a vacuum-separated HfO2 (101) slab containing 8 cation planes and constructed from the non-centrosymmetric orthorhombic structure (space group Pca2_1) (polar axis along c, 2 O per surface replaced by 2 F each, per 36 Å² cell) was studied in r2SCAN+rVV10 (remark: not checked against measurements; it may have no barrier to the lower form; only metastable), where its mean cation–O bond length for 3-coordinate O on the positively polarized surface equals 2.08 angstrom and its mean Bader charge of 3-coordinate oxygen at the positively polarised face equals -1.28 e.
Within r2SCAN+rVV10, a t-Hf0.5Zr0.5O2 (100) slab in vacuum (P42/nmc, 8 cation layers) (indices based on a 3.6 × 3.6 × 5.2 Å unit cell, layered Hf/Zr ordering, 4 adsorbed H2O per face, 37 Å² surface cell) (remark: not checked against measurements) is found to have a mean cation–O bond length for 3-coordinate O at the surface of 2.08 angstrom, an avg. Bader charge of surface O (CN = 3) of -1.30 e, an average M–OH bond length for surface OH coordinated to 1 cation of 2.05 angstrom, a mean Bader charge of surface μ_1-OH of -0.68 e, a ⟨dM–OH⟩ for surface μ_3-OH of 2.31 angstrom and a ⟨q_Bader⟩ of μ_3-OH at the surface of -0.70 e.